Computed values

TiNbCN (11-20) surface (space group R3m), t_film = 7.7 Å | DFT (PBEsol) | mean nearest-neighbour (NN) spacing: 2.060 Å | slab thickness between the outermost nuclei: 6.170 Å | shortest interatomic distance: 1.970 Å
alpha-caesium chloride (1 1 0) surface (space group Pm-3m), t_film = 5.7 Å | DFT (PBEsol) | mean nearest-neighbour (NN) spacing: 3.416 Å | slab thickness between the outermost nuclei: 2.777 Å | shortest interatomic distance: 3.416 Å
W2Re, (001)-oriented slab, thickness ≈ 13 Å, indexed as {110} in the underlying cubic cell, Nb substituted for the outermost W | DFT-LDA | mean nearest-neighbour (NN) spacing: 2.668 Å | vertical distance between the top and bottom atoms: 10.91 Å | distance from a substituted site to the nearest host atom in the film: 2.664 Å
BeZnSe2 (space group P3m1), (11-20) surface, 3.9 Å film | DFT (PBE) | mean nearest-neighbour (NN) spacing: 2.216 Å | slab thickness between the outermost nuclei: 2.494 Å | shortest interatomic distance: 2.154 Å
ordered Nb0.5Ta0.5O2 (space group Cm), 2D form, 1 monolayer | PBE+D3(BJ) | mean nearest-neighbour (NN) spacing: 2.026 Å | vertical distance between the top and bottom atoms: 2.381 Å | length of lattice vector a: 2.940 Å | b-axis lattice constant: 5.176 Å
niobium metal (Nb) (space group Im-3m), (1 1 0) slab, t_film = 9.3 Å | DFT (PBE) | mean nearest-neighbour (NN) spacing: 2.761 Å | slab thickness between the outermost nuclei: 6.793 Å | shortest interatomic distance: 2.761 Å
LaB5P (1 1 0) surface (space group P4mm), t_film = 8.9 Å | DFT (PBE) | mean nearest-neighbour (NN) spacing: 1.867 Å | slab thickness between the outermost nuclei: 7.446 Å | shortest interatomic distance: 1.626 Å
titanium monosilicide (TiSi), (010)-oriented slab, thickness ≈ 12 Å, Ta substituted for the outermost Ti | DFT (PBEsol) | mean nearest-neighbour (NN) spacing: 2.623 Å | vertical distance between the top and bottom atoms: 10.47 Å | distance from a substituted site to the nearest host atom in the film: 2.623 Å
alpha-cristobalite SiO2 (space group P41212), (001) surface, 10.3 Å film | DFT-LDA | mean nearest-neighbour (NN) spacing: 1.590 Å | slab thickness between the outermost nuclei: 9.163 Å | shortest interatomic distance: 1.519 Å
wurtzite cadmium(II) selenide (10-10) surface (space group P63mc), t_film = 11.4 Å | DFT (PBE) | mean nearest-neighbour (NN) spacing: 2.623 Å | slab thickness between the outermost nuclei: 9.331 Å | shortest interatomic distance: 2.552 Å
ordered In0.5Al0.5N (11-20) surface (space group P3m1), t_film = 8.3 Å | DFT (PBEsol) | mean nearest-neighbour (NN) spacing: 1.922 Å | slab thickness between the outermost nuclei: 7.006 Å | shortest interatomic distance: 1.815 Å
TiSnO4 (0 1 0) surface (space group Cmmm), t_film = 10.1 Å | DFT (PBE) | mean nearest-neighbour (NN) spacing: 1.980 Å | slab thickness between the outermost nuclei: 9.063 Å | shortest interatomic distance: 1.860 Å